Simulation summary

orthorhombic In5Au3La2(010) surface [#36]
functional: r2SCAN meta-GGA
surface energy γ: 0.78 J m-2

GdGa3(BO3)4 [R32], (31-42) surface
functional: r2SCAN meta-GGA
surface energy γ: 1.25 J m-2